Calculated properties

| Crystal | Space group | Case | experiment | Theory | Remark | Net magnetic moment [μB/atom] |
|---|---|---|---|---|---|---|
| Cd1 Cu1 Mg1 O4 Zn1 | Pm, no. 6 | - | - | PBEsol | - | 0.12 |
| Fe-Co-Ni compound FeCoNi | Imm2, no. 44 | (010) facet, film 5.2 angstroms in thickness | - | LDA | - | 1.64 |
| Br1 Cl1 Ni1 | R3m, no. 160 | - | - | PBE+D3(BJ) | - | 0.67 |
| HfNb$_{2}$VO$_{8}$ (hafnium niobium vanadium oxide) | P2/m, no. 10 | - | - | LDA | - | 0.21 |
| Fe$_{2}$B (iron hemiboride) | I4/mcm, no. 140 | (101) facet, film 6.3 angstroms in thickness | - | LDA | - | 1.05 |
| NdNi2Si2 | I4/mmm | - | - | PBEsol | - | 0.68 |
| Fe-Co-Pd compound Fe$_{3}$Co$_{2}$Pd | Cmmm, no. 65 | (100) facet, film 6.0 angstroms in thickness | - | PBE | - | 2.15 |
| Ni-Pd compound Ni$_{3}$Pd | Pmmn, no. 59 | (100) facet, film 4.2 angstroms in thickness | - | PBE | - | 0.60 |
| Cu2 Hf1 In2 O8 Sn1 | Imm2, no. 44 | - | - | rSCAN | - | 0.02 |
| β-iron monoboride | - | - | saturation moment per atom = 0.56 μB (extrapolated to 0 K) | PBE | - | 0.57 |
| CoTi | Pm-3m | - | - | r2SCAN | doubtful | 0.45 |
| D019 MoCo$_{3}$ | P6$_{3}$/mmc, no. 194 | (10$\bar{1}$0) facet, film 8.8 angstroms in thickness | - | RPBE | - | 0.43 |
| ReAg$_{2}$Cl$_{6}$ (rhenium silver chloride) | R$\bar{3}$, no. 148 | two-dimensional (2D) nanosheet, 2 monolayers | - | vdW-DF-C09 | - | 0.33 |
| Fe2SeTe | P-6m2 | (11-20) surface, 3.9 Å film | - | PBEsol | - | 0.68 |
| Mn$_{2}$RuPtP$_{2}$ (manganese ruthenium platinum phosphide) | Pmn2$_{1}$, no. 31 | (100) facet, film 5.4 angstroms in thickness | - | PBEsol | - | 1.12 |
| TaN | - | (10-10) film, about 8 Å thick, with V for the outermost Ta | - | r2SCAN | - | 0.31 |
| SnNbVS6 | Cm | - | - | HSE06 | - | 0.22 |
| FeO | P42/mmc | (101) surface, 4.8 Å film | - | revPBE | not the ground state | 1.47 |
| Fe-Co compound FeCo$_{2}$ | P$\bar{3}$m1, no. 164 | (0001) facet, film 18.5 angstroms in thickness | - | PBEsol | - | 1.99 |
| Sr$_{2}$VO$_{4}$ (strontium vanadium oxide) | - | slab model of the (001) surface, approximately 13 Å thick | - | LDA | - | 0.11 |
| VSnS$_{4}$ (vanadium tin sulfide) | P2/m, no. 10 | two-dimensional (2D) nanosheet, 3 monolayers | - | PBE+D3(BJ) | - | 0.12 |
| Ti$_{2}$CrN$_{3}$ (titanium chromium nitride) | Immm, no. 71 | - | - | PW91 | - | 0.34 |
| CoPdNi | I4mm | (110) surface, 5.5 Å film | - | PBEsol | - | 0.99 |
| Cr3Te4 | C2/m | - | saturation moment per atom = 0.986 μB (monoclinic) | PBE | - | 1.43 |
| Ru-Fe-Pb compound Ru$_{2}$FePb | Fm$\bar{3}$m, no. 225 | - | - | PBE | - | 1.05 |
| MnCoGe2 | P6/mmm | - | - | PBEsol | - | 0.43 |
| TiNbO$_{4}$ (titanium niobium oxide) | I$\bar{4}$m2, no. 119 | (100) facet, film 7.8 angstroms in thickness | - | BLYP | - | 0.00 |
| hexagonal manganese(II) telluride | - | (11$\bar{2}$0) facet, film 8.4 angstroms in thickness | - | PBE | not the ground state | 2.13 |
| CoFe | - | (11-20) film, about 9 Å thick, with Mn for the outermost Fe | - | r²SCAN+rVV10 | doubtful: the cells may differ in a second way, such as a distortion that only some of them made, so their differences needn't come from the stated change | 2.57 |
| Co-Ag compound CoAg$_{3}$ | Pm$\bar{3}$m, no. 221 | - | - | r²SCAN+rVV10 | - | 0.48 |
| MnSe2 | - | (001) film, about 9 Å thick | - | PBEsol | not the ground state | 0.74 |
| Co2Ni2Cu | Immm | (001) surface, 18.6 Å film | - | PBEsol | - | 0.90 |